Simulation summary

Task: estimate the DFT-PBEsol result for TiNiP [Pnma, no. 62].
Answer: mean density of states in a window of roughly ±0.4 eV centred on EF 0.666 states/eV per atom

Q: What does rMS-RPBEl give for Zr5Al3 [Fmmm]?
A: The mean density of states in a window of roughly ±0.4 eV centred on EF is 0.913 states/eV per atom.

Q: What does DFT-HSE06 give for the (110) surface plane of Ta4Mo5 [I4/mmm, no. 139] (6.8 Å thick film)?
A: The vacuum work function is 4.80 eV.

Q: What does MACE-MPA-0 (machine-learned potential) give for the (001) surface plane of Y3Se2S2 [C2/m, no. 12] (20.4 Å thick film)?
A: The surface formation energy is 0.48 J m-2.

Task: estimate the r²SCAN-L result for a neutral V_{Pd} center (next to 4 Cu, 6 Pd and 4 Zn) in Pd3CuZn2 [P4/mmm, no. 123] (24-site supercell, all Δμ = 0 relative to the elemental phases) (remark: doubtful: it includes the strain energy of another functional's geometry).
Answer: ΔEf 1.29 eV

Task: estimate the DFT-PBEsol result for LiFeO2 (lithium iron dioxide) [Cmcm, no. 63].
Answer: calculated bandgap energy 0.00 eV

Task: estimate the DFT-r2SCAN result for Hf substituting for Ti (next to 8 Ti, 2 W and 4 Zn) in Ti5WZn2 [I4/mmm] (1 in 20).
Answer: cell parameter a 4.510 Å, lattice constant c 12.69 Å, average nearest-neighbor distance at the 14-coordinate dopant site 2.988 Å and volumetric strain based on volume per atom 1.018 %

Task: estimate the DFT-HSE06 result for Sr2Co3O5 [Immm].
Answer: magnetic moment per atom 0.70 μB/atom